DFT results

amorphous InGaZnO4 of low density (5.24 g/cm³), O atom (neighbours Ga at 1.90 Å (which has 4 O), Ga at 1.93 Å (5 O), In at 2.06 Å (4 O); 2.32 Å from the defect) at an O vacancy (charge +2; the missing O was bonded to 1 In, 1 Ga and 1 Zn; nearest metals Ga at 2.1 Å, In at 2.4 Å, Zn at 2.4 Å, Zn at 2.8 Å and In at 3.2 Å) by LAK on r2SCAN geometries (remark: such values missed their lab check; a learned potential made the glass) -> ¹⁷O NMR quadrupolar coupling parameter C_Q 5.87 MHz, EFG asymmetry parameter η 0.09